With r2SCAN+rVV10, we obtain for GeSSe in P3m1 a bulk modulus of 39 GPa. With r2SCAN, we obtain for BaCdAsF in P4/nmm a hole effective mass (harmonic mean over directions) of 0.425 m₀.